Computed values

Ru2LaSi2N (space group I4/mmm) by DFT-PBEsol → B0 183 GPa
Li2LuAlO4 (space group I-42m) by PET-OMAD-S (machine-learned potential) (remark: doubtful: it relaxed to a cell whose proportions differ from the given one's by over 8%) → B0 86 GPa
Rb2TeBr4I2 (space group I4/m) by DFT-HSE06 → B0 7 GPa
Sr2SF2 (space group P-3m1) by vdW-DF-C09 → B0 64 GPa
ZnAu2AgBa (space group I-4m2) by DFT-PBEsol → B0 67 GPa
SnZnV4C2 (space group P-6m2) by DFT-PBEsol → B0 170 GPa
Al3PdIr2Ti3 (space group P-62m) by DFT-HSE06 → B0 187 GPa
HgCu2GeS2Te2 (space group C2) by DFT-r2SCAN → B0 61 GPa
LuAsTe (space group P4/nmm) by DFT-PBEsol → B0 76 GPa
NiIrGe2 (space group Pmc2_1) by DFT-PBEsol → B0 173 GPa
Ru3Al2Sn (space group P-3m1) by MACE-MPA-0 (machine-learned potential) → B0 191 GPa
Sr2LiNa3O4 (space group Cm) by DFT-PBEsol → B0 63 GPa
AuPt2Y2Ca (space group I4mm) by DFT-PBEsol → B0 88 GPa
Ga2In2ScN5 (space group Imm2) by DFT-PBEsol → B0 155 GPa
In4LaCa (space group Imm2) by DFT-PBEsol → B0 52 GPa
GaInCuAuTeSe3 (space group P1) by DFT-r2SCAN → B0 51 GPa